Calculated properties

At the DFT-PBEsol level, Mn₄Ir₇Ge₆ [Im3̄m] shows a volumetric mass density of 13.19 g/cm³ and a DOS(E_F) of 0.57 per eV per atom.

According to DFT-r2SCAN, RbNaTiGeO5 [Cmme] has a volumetric mass density of 3.90 g/cm³, a formation energy ΔE_cp relative to the most competing phases of 106 meV per atom and an atomisation energy per atom of 5.05 eV per atom.

At the DFT (LDA) level, ScCu4In [F-43m] shows a volumetric mass density of 8.42 g/cm³ and a DOS(E_F) of 0.06 per eV per atom.

At the r²SCAN+rVV10 level, LaC₃O [P3̄m1] shows a volumetric mass density of 5.05 g/cm³, a formation energy ΔE_cp relative to the most competing phases of 12 meV per atom, an atomisation energy per atom of 7.35 eV per atom and a DOS(E_F) of 0.26 per eV per atom.

At the DFT-r2SCAN level, Ga₂Si₂O₇ [C2/m] shows a volumetric mass density of 4.47 g/cm³, a formation energy ΔE_cp relative to the most competing phases of 60 meV per atom and an atomisation energy per atom of 5.71 eV per atom.

At the DFT-r2SCAN level, ScNi₄Zn [F4̄3m] shows a volumetric mass density of 7.66 g/cm³, a formation energy ΔE_cp relative to the most competing phases of -31 meV per atom, an atomisation energy per atom of 4.40 eV per atom and a DOS(E_F) of 0.59 per eV per atom.

Experimentally, CuInTe2 (I-42d) has a cohesive energy of 2.78 eV per atom (heat of atomization). Experimentally, CuInTe2 (chalcopyrite, I-42d) has a density of 6.1 g/cm³. At the r²SCAN+rVV10 level, CuInTe2 [Pmc21] shows a volumetric mass density of 6.04 g/cm³, a formation energy ΔE_cp relative to the most competing phases of 10 meV per atom and an atomisation energy per atom of 3.27 eV per atom.

At the r²SCAN+rVV10 level, Cd₂In₂Se₅ [R3m] (spin polarisation off) shows a volumetric mass density of 5.67 g/cm³ and an atomisation energy per atom of 3.06 eV per atom.